Calculated properties

1. low-density amorphous InGaZnO4 (4.75 g/cm³), O atom (bonded to 3 In; 3.98 Å from the defect) at an O vacancy (charge 0; the missing O was bonded to 1 In, 1 Ga and 1 Zn; nearest metals Ga at 1.5 Å, In at 1.9 Å, Zn at 2.2 Å, Ga at 3.3 Å and Ga at 3.4 Å): LAK on r2SCAN geometries (remark: such values missed their lab check; a learned potential made the glass; the sign means little, as η is near 1) electric quadrupole coupling constant C_Q of the O-17 nucleus -3.27 MHz
2. MnCl(CO)5⁺ → Mn(CO)5⁺ + Cl (gas phase): ωB97M-V//ωB97X-D3(BJ) (remark: not checked against measurements; the double hybrid and the other functionals disagree; a ground state's spin is unsure) D(0 K) 2.24 eV
3. a-SiC:H (42 at.% H, Si40C44H60), one CH4 molecule: r2SCAN+rVV10 (remark: not checked against measurements; the glass is a bond-switching model; in some cells a lower path may be missing) median percolation barrier for permeation through 5 glass cells, each measured from the free gas 2.52 eV, ZPE-corrected permeation barrier (highest point on the lowest-barrier path through the glass, relative to the free gas, median of 5 cells) 2.66 eV, median diffusion barrier over 5 cells (highest point on the lowest-barrier path through the glass, relative to the lowest-energy site) 2.35 eV, ZPE-corrected diffusion barrier (highest point on the lowest-barrier path through the glass, relative to the most stable site, median of 5 cells) 2.39 eV
4. amorphous indium gallium oxide with an atomic In:Ga ratio of 1:1, O atom (bonded to 3 In and 1 Ga at 2.12 to 2.22 Å), no defects, quench #3: LAK on r2SCAN geometries (remark: such values missed their lab check; a learned potential made the glass) electric quadrupole coupling constant C_Q of the O-17 nucleus 3.02 MHz
5. Ga2O3 (amorphous), O atom (bonded to 3 Ga at 1.81 to 1.93 Å), no defects, quench #4: LAK on r2SCAN geometries (remark: such values missed their lab check; a learned potential made the glass) electric quadrupole coupling constant C_Q of the O-17 nucleus 5.96 MHz
6. loss of one H atom from adsorbed CHNH2 to the surface, forming CNH2* and H*, on Si-terminated NiSi2(111): RPBE//rev-vdW-DF2 (remark: not checked against measurements) ΔE of reaction with adsorbates at infinite separation 0.71 eV
7. gas-phase reaction SiH3I → SiH2I + H: a collision-limit estimate on PBE0-D3(BJ) with Lindemann falloff (remark: not checked against measurements) log10 of the upper-bound rate coefficient in s⁻¹ (300 °C, 100 Pa N2 buffer gas) -18.3
8. amorphous In-Ga-Zn-O (In:Ga:Zn = 3:1:1), In atom (neighbours O at 2.13, 2.16, 2.24, 2.26 and 2.28 Å; H at 1.84 Å; nearest metal Ga at 3.01 Å; 1.84 Å from the defect) at an O vacancy holding one H (charge 0; as H on metal; the missing O was bonded to 3 In; nearest metals In at 2.0 Å, In at 2.1 Å, In at 2.1 Å, Ga at 3.5 Å and In at 3.8 Å): LAK on r2SCAN geometries (remark: a learned potential made the glass; it may ionize in a larger cell; this form is never the stable one in HSE06) s-projected atomic spin population (PAW sphere) 0.004 electrons, l = 1 projected spin population in the atom's PAW augmentation sphere 0.006 electrons, d-orbital spin population in the atom's PAW sphere 0.004 electrons
9. amorphous phase of La2Si2O7, reaction Si-O + H2O → Si-OH + H-O of one molecule with one Si-O bond, one site chosen for a low-lying TS, bond length 1.59 Å, attacked Si neighbors: 4 O, leaving O neighbors: 1 Si + 2 La, angles to the bond: 105°, 141°: rev-vdW-DF2 on r2SCAN+rVV10 geometries (remark: barely checked against measurements; a learned potential made the glass; other bonds change too; probably about 0.2 eV too low, to judge by coupled cluster on molecules; the search is unsure in glasses with a metal; the attacked bond doesn't fully break; a higher saddle may lie on the way) energy of the activated complex relative to the free gas and the bare glass 0.21 eV
10. SiOCH3 on the Si-terminated (10-12) surface of NbSi2: rev-vdW-DF2 q_Bader(ads) -0.10 e, work function change upon adsorption at one adsorbate per 1.53 nm² -0.32 eV, top harmonic vibrational frequency of the adsorbed species 3033 1/cm
11. SiI2OH* → SiI2* + OH* on Ru/Si-terminated RuSi(110) with the CsCl structure: rev-vdW-DF2 (remark: this method missed its lab check) forward barrier E_a,fwd, referenced to the adsorbed reactant 1.24 eV
12. MoO(OH)(a) + H(a) → MoO(a) + H2O(a) on Mo3Si(110) (Si-terminated): rev-vdW-DF2 (remark: the saddle is only one stage's, and another may be higher; DFT didn't follow the whole path) Mo-O bond length in the transition state (breaking bond) 2.06 Å, O-H bond length in the transition state (forming bond) 1.33 Å, abs(ν_imag) at the TS, rigid slab 1351 1/cm, net QTAIM charge on the adsorbate in the transition state -0.71 e, ΔE_ZPE‡ for the forward reaction -0.09 eV
13. orthorhombic YRuB2 (Pnma), relaxed using the r2SCAN functional, b the shortest axis and c the longest: r2SCAN + Boltzmann transport with a constant relaxation time (remark: this method missed its lab check on Hall coefficients for a constant mean free path) ordinary R_H at 295 K (H ∥ a, low-field limit, negative if electron-like) 5.46 ×10⁻¹⁰ m³/C, weak-field ordinary Hall coefficient at 295 K with the magnetic field along the b axis 6.59 ×10⁻¹⁰ m³/C, R_H (ordinary, B → 0, B ∥ c, T = 295 K, negative if electron-like) 5.27 ×10⁻¹⁰ m³/C, direction-averaged ordinary low-field Hall coefficient R_H at 295 K (negative for electrons) 5.77 ×10⁻¹⁰ m³/C
14. Si(111) with a single hydrogen atom chemisorbed on each first-layer silicon atom, etch step (*Si)GeHCl2 + HF(g) → *SiH + GeHCl2F(g) (HF breaking the last Ge-Si back bond), 1.15 nm² slab model: r2SCAN+rVV10 ZPE correction to E_a (adsorbed state → TS) -0.13 eV, ZPE(TS) − ZPE(separated reactants) -0.08 eV, zero-point energy term in the adsorption energy of the pre-reaction complex 0.05 eV, zero-point energy correction to the reaction energy from separated reactants to separated products 0.00 eV
15. loss of one H atom from adsorbed CH2CH to the surface, forming C2H2* and H*, on Si-terminated Mo5Si3(110): rev-vdW-DF2 (remark: not checked against measurements) ΔE of reaction with adsorbates at infinite separation -0.37 eV
16. tungsten atom replacing zirconium in a free-standing 1T-ZrSe2 monolayer: HSE06 (remark: a lower bound, as the guest's own compounds aren't counted; not checked against measurements) defect formation energy in the neutral charge state, Zr-rich limit, bulk bcc W as the W reservoir 4.44 eV, defect formation energy in the neutral charge state, Se-rich limit, bulk bcc W as the W reservoir -0.27 eV